{"formula": "SiGe (F-43m) with P on 6.25% of the Ge sites (1.5×10²¹ cm⁻³)", "case": "ordered alloy, periodic array of neutral dopants, at the undoped r2SCAN lattice, no spin-orbit coupling", "xc": "TASK on r2SCAN geometries", "remark": "the same calculation in HSE06 missed its lab check", "calculated change in the band gap on doping (between the host-like band edges) [eV]": -0.022}
{"formula": "dissociation of adsorbed cyclo[C(CHCH)CCCHCH] into cyclo[C(CHC)CCCHCH]* and H* on Ru(101̄5)", "xc": "RPBE//rev-vdW-DF2", "activation barrier from the adsorbed reactant [eV]": 0.53}
{"formula": "an extra H atom in amorphous W2N", "case": "in one cell, at the highest saddle of the easiest endless path, with nearby atoms W 1.88, W 1.91, W 2.01, W 2.36 Å away, without zero-point energy", "xc": "r2SCAN", "remark": "not checked against measurements; the glass itself settled at a site, which makes this unsure; for H in metallic glasses such barriers are mostly above the measured ones; a learned potential made the glass", "activation energy of diffusion [eV]": 0.78}
{"formula": "bare NiAl(110) slab", "case": "reaction HfCl4 → HfCl3* + Cl* at a full inhibitor layer of aniline (bound by aniline → C6H6N* + ½ H2; 4.3 per nm²), less one molecule per cell,, in-plane cell area 0.92 nm², pressure of the gas 10 Pa", "xc": "transition-state theory on r2SCAN+rVV10", "remark": "not checked against measurements; from a constrained structure, not a true saddle; the top may be a constrained point on the way into the layer; with estimated vibrations", "log10 of the prefactor of the reaction from the adsorbed state in s⁻¹ (250 °C)": 13.5, "log10 of the rate constant of the reaction from the adsorbed state in s⁻¹ (250 °C)": 7.7}
{"formula": "β-Si₃N₄", "case": "P replacing Si, spin magnetic moments of 0 and 1 μB in charge states -1 and -2, respectively", "xc": "r2SCAN", "remark": "it has rearranged away from the named sites; one charge is never the lowest (negative U); such energies were too low in their lab check", "vertical photoionization energy (electron release from charge -2) [eV]": 2.43, "vertical emission energy if radiative (hole capture at charge -2) [eV]": 2.56}
{"formula": "substitutional Si at the C site near the interface between SiO₂ and the polar faces of 4H-SiC", "case": "3.0 Å into 4H-SiC from interface 2 (C face, (0001̄), 4H-SiC/SiO₂), site bonded to 4 Si", "xc": "r2SCAN", "remark": "one site in one model; the same calculation in HSE06 missed its lab check", "transition level above valence band of 4H-SiC (+1/0) [eV]": 0.12}
{"formula": "bilayer-stepped 4H-SiC(0001̄), otherwise H-saturated", "case": "reaction C2H4(g) → C2H4* (addition to dangling bonds; one C atom bonds to each site) at an atom of a step's edge and a top atom bonded to it (bare Si and bare C), lateral cell area of 2.62 nm²", "xc": "transition-state theory on ωB97M-V//r2SCAN+rVV10", "remark": "r2SCAN+rVV10 missed its lab check on barriers", "log10 of the rate of crossing the barrier in s⁻¹ (from the gas at 1 Torr, per free site, 1100 °C)": 2.6, "log10 of the rate of crossing the barrier in s⁻¹ (from the gas at 1 Torr, per free site, 1350 °C)": 2.6, "log10 of the rate of crossing the barrier in s⁻¹ (from the gas at 1 Torr, per free site, 1600 °C)": 2.6, "log10 of the rate constant of crossing the barrier in s⁻¹ (from the adsorbed state, 1100 °C)": 10.7}
{"formula": "P21/c monoclinic HfO₂ with cation-site Y (12.5%) and anion-site F (6.25%)", "case": "zero stress, one Hf₂₈Y₄O₆₀F₄ special quasirandom structure (SQS)", "xc": "r2SCAN+rVV10", "remark": "not checked against measurements", "shortest edge of the pseudocubic cell [Å]": 5.155, "middle edge of the pseudocubic cell [Å]": 5.204, "longest edge of the pseudocubic cell [Å]": 5.312}
{"formula": "polar orthorhombic (Pca21) Hf0.5Zr0.5O2 with Gd on 6.25% of the cation sites and compensating vacancies on 1.56% of the O sites", "case": "clamped to the polar phase's (001) plane at 0% biaxial strain, in its own lowest orientation, one quasi-random Hf15Zr15Gd2O63 cell", "xc": "r2SCAN", "remark": "not checked against measurements", "shortest edge of the pseudocubic cell [Å]": 5.070, "middle edge of the pseudocubic cell [Å]": 5.110, "longest edge of the pseudocubic cell [Å]": 5.284}
{"formula": "Na₂Si₂O₅ glass", "case": "reaction Si-O + H2O → Si-OH + H-O of one molecule with one Si-O bond, attack at Si 4-fold coordinated by O, leaving O linked to 2 Si and 1 Na at 92° and 150° to the reacting bond, one 1.67 Å bond chosen for low product energy", "xc": "PBE0-D3(BJ) on r2SCAN+rVV10 geometries", "remark": "barely checked against measurements; a learned potential made the glass; other bonds change too; probably about 0.2 eV too low, to judge by coupled cluster on molecules; the search is unsure in glasses with a metal; includes the molecule's move from another atom, where it may react more easily", "activation barrier (from the molecule's lowest state beside the bond) [eV]": 0.78}
{"formula": "aluminum substituted for tungsten at the (103)[010] symmetrical tilt grain boundary in C11b-structured WSi₂", "case": "Γ = 1/1.00 atoms/nm²", "xc": "PBEsol", "remark": "not checked against measurements", "segregation energy from a substitutional site in bulk WSi2 (negative if bound) (most stable site) [eV]": -1.05}
{"formula": "low quartz (SiO₂)", "case": "O self-interstitial neighboring the O self-interstitial, charge -1, spin 1/2, about C1 symmetry, nucleus: O with 2 Si at 1.61 to 1.64 Å, 2.42 Å from the atom with the most spin", "xc": "r2SCAN on HSE06 geometries", "remark": "in a test radical the isotropic part was over 25% off the all-electron value", "isotropic ¹⁷O hyperfine coupling a [MHz]": -2.76, "axial ¹⁷O hyperfine coupling b (A∥ = a + 2b) [MHz]": -4.93}
{"formula": "reaction of SiBr₄ with Si₂H₆ to form SiH₃SiBr₃ and SiH₃Br in the gas phase", "xc": "ωB97M-V//ωB97X-D3(BJ)", "remark": "not checked against measurements", "activation enthalpy at 298 K (from separated reactants, singlet path) [kJ/mol]": 253.7}
{"formula": "overall reaction TiF₄(g) + 4 SiH₃N(CH₃)₂(g) = TiSi₂(s) + 4 CH₃NCH₂(g) + 2 SiF₂(g) + 8 H₂(g)", "xc": "CCSD(T) with measured sublimation enthalpies and rev-vdW-DF2's formation energy of the solid", "reaction enthalpy at 298 K [eV]": 6.10}
{"formula": "aqueous cleavage of the Si-Si bond of SiH(NH2)2-SiH3 (a cluster model of silicon-rich nitride) by HF2⁻", "case": "associative pathway, 3 additional explicit waters, etchant concentration 1 mol/L", "xc": "PBE0-D3(BJ)/SMD//B3LYP-D4", "remark": "this method missed its lab check; probably overstates the barrier, as another protonated group would leave first", "Gibbs energy barrier at 25 °C (largest rise from the reactants or any minimum reached first) [kJ/mol]": 65.2, "log10 of the Eyring rate per bond in s⁻¹ (25 °C, 1 mol/L of etchant)": 1.4}
{"formula": "second transition state in the aqueous cleavage of the Si-F bond of Si(OSiH3)3-F (a cluster model of fluorinated SiO2) by OH⁻", "case": "3 further explicit waters, etchant at 1 mol/L, associative path; at this point: Si-F breaks", "xc": "B3LYP-D4/C-PCM", "Si-F distance (bond to the leaving group) [Å]": 2.126, "magnitude of the imaginary frequency [cm-1]": 125}